Computed values

Meep, on r²SCAN+rVV10 run on AlTa5Sb2 (I4/mcm, no. 140) finished: dense L/S contrast of the mask = 97.1 %, best focus (BF) difference between two pitches on the photomask = 5.7 nm
Meep, on r²SCAN run on Ir2Fe (Immm, no. 71) finished: dense L/S contrast of the mask = 93.0 %, best focus (BF) difference between two pitches on the photomask = 12.9 nm